MS-PBEl predicts that a neutral Ni vacancy (site 1 of 3) in CoNi3Cu2Al6 (Amm2) (24-atom cell, from the pure elements) (remark: doubtful: it includes the strain energy of another functional's geometry) has a formation energy of 1.40 eV. r2SCAN+rVV10 gives Pb$_{3}$Zn$_{2}$S$_{2}$Te$_{3}$(010) surface (Cm) (t$_{film}$ = 8.2 Å) an ionization potential of 5.06 eV. DFT-PBEsol predicts that a neutral W vacancy (next to 4 Pd, 6 Pt and 2 W) in W2Pt3Pd (Pmm2) (36-atom cell, from the pure elements) has a formation energy of 2.40 eV. DFT-r2SCAN gives a neutral molybdenum-on-tungsten antisite in a sheet of WMoSeTe$_{3}$ (36-atom cell, chemical potentials of the pure elements) a formation energy of -0.59 eV.